First-principles data

Crystal & Case & Method & Remark & Result \\
\hline
(0001) face of ruthenium with atomic oxygen adsorbed in one of every four hcp hollows (2×2 periodicity) & reaction MoO2Cl2 → MoO2Cl* + Cl* at a full inhibitor layer of aniline (bound by aniline → C6H6N* + ½ H2; 4.0 per nm²), A = 1.76 nm² per cell & r²SCAN+rVV10 & not checked against measurements; the inhibitors move aside, over an unknown barrier & reaction energy (from the separated reactants to the adsorbed products) 0.04 eV \\
amorphous SiO₂ with 4.1 OH/nm² & reaction O-H* + NiCp2 → O-Ni(C5H5)* + CpH (NiCp2 = bis(cyclopentadienyl)nickel), A = 1.45 nm² per cell & optB88-vdW//r²SCAN+rVV10 & r2SCAN+rVV10 missed its lab check on barriers; one patch of a glass that a learned potential made; the adsorbed and transition states count from slightly different forms of the surface; the reference surface relaxed to a lower form; the slab has a lower form & activation barrier (from the adsorbed state) 1.04 eV \\
bare TiN(100) & reaction MoF6 → MoF5* + F* at a full inhibitor layer of acetic acid (bound by AcOH → C2H3O2* + ½ H2; 5.6 per nm²), 1.78 nm² cell, gas at 10 Pa & transition-state theory on r²SCAN+rVV10 & not checked against measurements; each molecule is taken to wait as the bound ion; from a constrained structure, not a true saddle; the adsorbed precursor is ionized, so this holds only at about one per cell; the inhibitors move aside, over an unknown barrier; the top may be a constrained point on the way into the layer; with estimated vibrations & log10 of the prefactor of the reaction from the adsorbed state in s⁻¹ (400 °C) 10.8; log10 of the rate constant of the reaction from the adsorbed state in s⁻¹ (400 °C) 1.9; log10 of the forward rate per site in s⁻¹, ignoring the reverse reaction (400 °C) 1.8 \\
amorphous MoO3 with 4.1 OH per nm² (a model of molybdenum's native oxide), carrying the product of O-H* + Ru(EtCp)2 → O-Ru(EtCp)* + EtCpH & H2 adsorbed, 1.46 nm² cell, gas at 10 Pa & transition-state theory on HSE06-D3(BJ)//r²SCAN+rVV10 & not checked against measurements; one patch of a glass that a learned potential made; the reference surface relaxed to a lower form & log10 of the equilibrium fractional coverage by the intact molecule, ignoring reactions (250 °C) -7.1 \\
bare (111) face of copper & (cyclopentadienyl)trimethoxohafnium adsorbed on a full inhibitor layer of acetic acid (bound by AcOH → C2H3O2* + ½ H2; 6.7 per nm²), A = 1.48 nm² per cell & optB88-vdW//r²SCAN+rVV10 & not checked against measurements & molecular adsorption energy (negative if bound) -0.62 eV \\
bare cubic TaN(100), distorted & reaction BuSH → SBu* + H* (by S-H scission, with the H going to the surface's N; BuSH = butanethiol), 1.54 nm² cell & r²SCAN+rVV10 & this method missed its lab check on barriers; a structure isn't fully relaxed; the ideal slab's distortion is peculiar to this cell & activation barrier (from the adsorbed state) 0.33 eV; transition-state energy (relative to the separated reactants) -1.04 eV \\
hydroxylated monoclinic HfO₂(-111) surface with 2.3 terminal and 2.3 bridging OH groups per nm² & HfCl4 adsorbed on a full inhibitor layer of butanethiol (bound by BuSH + OH* → C4H9S* + H2O; 3.8 per nm²), less one molecule per cell,, A = 1.31 nm² per cell & ωB97M-V//r²SCAN+rVV10 & not checked against measurements & molecular adsorption energy (negative if bound) -2.22 eV \\
bare (110) face of tungsten & reaction HfCl4 → HfCl3* + Cl* at a full inhibitor layer of (tert-butyl)(dimethylamino)dimethylsilane (bound by SiMe2(tBu)(NMe2) → SiC8H20N* + ½ H2; 2.0 per nm²), 1.48 nm² surface unit cell, gas-phase pressure of 10 Pa & transition-state theory on optB88-vdW//r²SCAN+rVV10 & not checked against measurements; from a constrained structure, not a true saddle; the inhibitors move aside, over an unknown barrier; the top may be a constrained point on the way into the layer; with estimated vibrations & Arrhenius activation energy of the reaction from the adsorbed state (250 °C) 1.67 eV; log10 of the rate constant of the reaction from the adsorbed state in s⁻¹ (250 °C) -4.1; log10 of the reverse rate constant in s⁻¹ (250 °C) -2.8; log10 of the reaction probability per collision (250 °C) -15.3 \\